DFT results

(101)-oriented Ta$_{2}$V$_{3}$B$_{6}$ surface (space group Cmmm, No. 65) by r²SCAN => electron work function 4.5 eV
Sc$_{5}$As$_{4}$Te (space group R$\bar{3}$m, No. 166) by r²SCAN => density ρ 5.04 g/cc, decomposition energy (negative if stable) 16 meV/atom, atomization energy per atom 4.96 eV/atom, total DOS at the Fermi energy 0.25 per eV per atom
HfSn$_{2}$O$_{6}$ (space group P4$_{2}$/mnm, No. 136) by HSE => calculated minimum vertical gap between the valence and conduction bands 4.15 eV, calculated electronic band gap E$_{g}$ with SOC included 4.15 eV
Dy6CoTe2 (space group Amm2) by r²SCAN => formation energy -0.7 eV/atom
CoHPO$_{3}$·H$_{2}$O (space group Pca2$_{1}$, No. 29) by r²SCAN+U+rVV10 => site magnetic moment (max.) 2.63 μB, magnetisation μ$_{0M}$ 0.00 T, energetic preference for ferromagnetism over the lowest-lying alternative ordering -1 meV per magnetic atom
AgZn2AlSe4 (space group I-42m) by r²SCAN => magnetic moment 0.0 μB per atom
AgZnGaTe$_{3}$ (space group Cm, No. 8) by r²SCAN => V/N 30 Å³/atom
Te$_{17}$Se$_{12}$ (space group P1, No. 1) by G0W0 with spin-orbit coupling => calculated energy band gap 0.9 eV
La$_{3}$YO$_{6}$ (space group R$\bar{3}$, No. 148) by r²SCAN => V/N 18 Å³/atom
NaSr$_{3}$SbO$_{6}$ (space group R$\bar{3}$c, No. 167) by r²SCAN => magnetic moment 0.0 μB per atom
Rb$_{2}$B$_{2}$Se$_{7}$ (space group C2/c, No. 15) by r²SCAN => formation energy -0.6 eV/atom
BaSn$_{3}$S$_{4}$ (space group Pm, No. 6) by HSE => calculated minimum vertical gap between the valence and conduction bands 1.28 eV
Rb$_{2}$CdF$_{4}$ (space group I4/mmm, No. 139) by AFQMC on cohesion (with the RPA's size correction) => AFQMC atomization energy per atom 3.61 eV/atom, relative correlation contribution to the cohesive energy 29.9 %
quaternary Heusler MnCoRhSn (space group F$\bar{4}$3m, No. 216) by r²SCAN => bulk modulus B 168 GPa
OsB (space group P-6m2) by r²SCAN => α$_{V}$/3 at 300 K (r2SCAN, full QHA) 4.6 10⁻⁶/K, percentage of the positive CTE contribution offset by negative-Grüneisen modes at 300 K (r2SCAN) 0.00 %
Co7O2(AsO6)(AsO4) (space group Imma) by r²SCAN+U => bulk modulus B 163 GPa